We ran scalar-relativistic ωB97M-V on a two-atom system of uncharged Fe and Ga in free space (lowest electronic state found, relative to the separated-atom limit) (remark: not checked against measurements) and found that its interaction energy ΔE$_{int}$ at 1.2 Å is 37.76 eV, its interaction energy ΔE$_{int}$ at 1.3 Å is 23.78 eV, its interaction energy ΔE$_{int}$ at 1.4 Å is 15.06 eV, its interaction energy ΔE$_{int}$ at 1.5 Å is 9.505 eV, its interaction energy ΔE$_{int}$ at 1.6 Å is 5.805 eV and its interaction energy ΔE$_{int}$ at 1.8 Å is 1.772 eV. We ran r2SCAN+rVV10 on single Zr adatom on a freestanding 1T-ZrS$_{2}$ monolayer (remark: such values missed their lab check) and found that its (1-/0) level relative to the valence band maximum is 1.41 eV, its (1-/0) level's depth below the conduction band minimum is 0.12 eV, its ε(0/-1) vs. vacuum is -5.39 eV, its (2-/1-) level relative to the valence band maximum is 1.75 eV, its (2-/1-) level's depth below the conduction band minimum is -0.21 eV and its ε(-1/-2) vs. vacuum is -5.05 eV. We ran r2SCAN-D4//ωB97X-D3(BJ) on gaseous Ru(dmae)2⁺ (doublet, cation of: bis(2-dimethylaminoethoxo)ruthenium) (remark: a ground state's spin is unsure) and found that its ΔE$_{el}$(doublet → quartet) is -0.01 eV. We ran HSE06 ΔSCF on r2SCAN geometries on an O atom (of a hydroxyl; neighbours Ga at 1.96 Å (which has 5 O), In at 2.37 Å (5 O), In at 2.40 Å (6 O); H at 0.976 Å; 0.98 Å from the defect) at interstitial H (charge +1; as a hydroxyl; nearest metals Ga at 2.4 Å, In at 2.6 Å, In at 2.7 Å, In at 3.0 Å and Ga at 3.3 Å) in amorphous phase of In-Ga-Zn-O with 2:2:1 cation stoichiometry (remark: a learned potential made the glass; includes a lasting rearrangement of the glass; without the cell's charged background, about 0.2 eV higher per unit of positive charge) and found that its core-electron binding energy shift ΔCEBE of O 1s from the O mean in the defect-free film is 1.86 eV. When gaseous HfCpH2 (name: (cyclopentadienyl)dihydridohafnium) is calculated with CCSD(T)//ωB97X-D3(BJ) (remark: not checked against measurements; a ground state's spin is unsure), the adiabatic electron affinity EA_ad is 0.52 eV and the anion vertical detachment energy is 0.61 eV. When the reaction HfCl4 → HfCl3* + Cl* at a full inhibitor layer of ethanol (bound by EtOH → C2H5O* + ½ H2; 5.4 per nm²), less one molecule per cell, on clean (0001) surface of cobalt (at a gas pressure of 10 Pa, in a 1.47 nm² simulation cell) is calculated with transition-state theory on r2SCAN+rVV10 (remark: not checked against measurements; from a constrained structure, not a true saddle; the inhibitors move aside, over an unknown barrier; the product can fall back, so it assumes a further step that takes 1 s; the reference layer relaxed to a lower form; the top may be a constrained point on the way into the layer; with estimated vibrations), the log10(r$_{net}$ / s⁻¹) per site at 150 °C, competing reactions neglected is -0.8, the log10(r$_{net}$ / s⁻¹) per site at 250 °C, competing reactions neglected is -0.5 and the log10(r$_{net}$ / s⁻¹) per site at 350 °C, competing reactions neglected is -0.8. When the reaction Ru(Me-amd)2(CO)2* → Ru(Me-amd)(CO)2* + Me-amd* on Ru/Si-terminated CsCl-type RuSi(110) (Me-amd: N,N'-dimethylacetamidinate) is calculated with RPBE//rev-vdW-DF2 (remark: DFT didn't follow the whole path; the reactant is unbound in this method, so this means little), the activation energy from the adsorbed reactant is 1.37 eV. When an O atom (bonded to 2 Ti at 1.88 to 2.13 Å and 2 Zr at 2.31 to 2.68 Å; 1.8 Å into the amorphous ZrO2 from the electrode's outer plane) in a stack of TiN(001)/amorphous ZrO$_{2}$/TiN(001) with an excess of 5.2 O atoms nm⁻² is calculated with LAK ΔSCF on r2SCAN geometries (remark: atoms' shifts narrowly missed their lab check; one small model of the interface; the shift's zero is unsure by a few tenths of an eV), the O 1s core-level shift with respect to the mean binding energy in a-ZrO$_{2}$ 3–5.5 Å from the metal is -0.68 eV.